Calculations on the (100) face of MgIr8 (space group I4/mmm) (film thickness 8.2 Å) with PBEsol yield a density of states within about 0.2 eV of the Fermi level of 1.251 states/eV per atom.

With HSEsol, we obtain for the (10-10) face of CaPd4Ga2Al (space group R-3m) (film thickness 5.0 Å) (remark: doubtful) a density of states within about 0.2 eV of the Fermi level of 0.284 states/eV per atom.

Calculations on the (10-11) face of MnNiSe3 (space group R-3) (film thickness 10.1 Å) with rMS-RPBEl (remark: doubtful) yield a density of states within about 0.2 eV of the Fermi level of 0.500 states/eV per atom, a spin polarisation near the Fermi level of 10.48 % and a largest spin moment on one atom of 3.216 μB.

With HISS, we obtain for the (11-20) face of BaSr2Ca4 (space group P3m1) (film thickness 10.0 Å) a density of states within about 0.2 eV of the Fermi level of 1.074 states/eV per atom.

With LDA, we obtain for the (110) face of TaRu3Al2 (space group P4/mmm) (film thickness 8.7 Å) (remark: doubtful) a density of states within about 0.2 eV of the Fermi level of 0.748 states/eV per atom.

With LDA, we obtain for the (101) face of Co2TlSe2 (space group I4/mmm) (film thickness 3.6 Å) a density of states within about 0.2 eV of the Fermi level of 1.036 states/eV per atom.

Calculations on a (010) film of Ba5ZnIn2 (about 7 Å thick (on the ordered crystal's own axes), with La for the outermost Ba) with MS0 yield a density of states within about 0.2 eV of the Fermi level of 1.137 states/eV per atom.

Calculations on the (10-10) face of PdAu3Cu2In3 (space group P-62m) (film thickness 6.6 Å) with vdW-DF3-opt1 yield a density of states within about 0.2 eV of the Fermi level of 0.422 states/eV per atom.

Calculations on the (101) face of TiNiCu2 (space group P4/nmm) (film thickness 8.8 Å) with r²SCAN yield a density of states within about 0.2 eV of the Fermi level of 0.633 states/eV per atom.

Calculations on the (110) face of SnCoGe (space group F-43m) (film thickness 18.7 Å) with LDA (remark: doubtful: the k-mesh, or the interpolation on it, may be too coarse) yield a density of states within about 0.2 eV of the Fermi level of 0.619 states/eV per atom.

With vdW-DF-C09, we obtain for the (10-11) face of Ta2Nb5 (space group R-3m) (film thickness 7.9 Å) a density of states within about 0.2 eV of the Fermi level of 1.285 states/eV per atom.

With r²SCAN, we obtain for the (110) face of LaNi3Zn2 (space group Cmcm) (film thickness 18.4 Å) a density of states within about 0.2 eV of the Fermi level of 0.605 states/eV per atom.

Calculations on the (100) surface of LaIr2GaGe (space group P4/nmm) (8.4 Å film) with r2SCAN+D3(BJ) yield a density of states within about 0.2 eV of the Fermi level of 0.528 states/eV per atom.

With HSE06, we obtain for the (11-20) face of Ag4Al3 (space group R3m) (film thickness 4.4 Å) (remark: doubtful) a density of states within about 0.2 eV of the Fermi level of 0.381 states/eV per atom.

Calculations on the (11-20) surface of In2CuAu3Sn3 (space group P3m1) (9.2 Å film) with PBEsol (remark: doubtful) yield a density of states within about 0.2 eV of the Fermi level of 0.326 states/eV per atom.

Calculations on the (001) surface of Ag7Cu2 (space group P-1) (12.0 Å film) with LDA yield a density of states within about 0.2 eV of the Fermi level of 0.245 states/eV per atom.

With HSE06, we obtain for the (11-20) face of La4Au2Ag3 (space group P-3m1) (film thickness 10.2 Å) a density of states within about 0.2 eV of the Fermi level of 0.807 states/eV per atom.

With HSE06, we obtain for Ti4C2SSe (space group P-6m2) a density of states within about 0.2 eV of the Fermi level of 0.219 states/eV per atom.

Calculations on the (11-20) face of CaYCu2Ge2 (space group P-3m1) (film thickness 8.4 Å) with HISS yield a density of states within about 0.2 eV of the Fermi level of 0.351 states/eV per atom.

Calculations on a 2D form of Ge2Te3 (space group R-3m) (2L) with r²SCAN yield a density of states within about 0.2 eV of the Fermi level of 0.553 states/eV per atom.

With r2SCAN+rVV10, we obtain for ScCoTiSi2 (space group C2/m) a density of states within about 0.2 eV of the Fermi level of 0.517 states/eV per atom.

With PBEsol+SOC, we obtain for MgCe2Ni2 (space group P4/mbm) a density of states within about 0.2 eV of the Fermi level of 1.956 states/eV per atom.

Calculations on the (100) face of Sr2PtI (space group P2_1/m) (film thickness 12.3 Å) with PBEsol (remark: doubtful) yield a density of states within about 0.2 eV of the Fermi level of 0.378 states/eV per atom.

Calculations on Pd2CuIn (space group P3m1) with SCAN+rVV10 yield a density of states within about 0.2 eV of the Fermi level of 0.441 states/eV per atom and a mean Fermi velocity of 5.830 10⁵ m/s.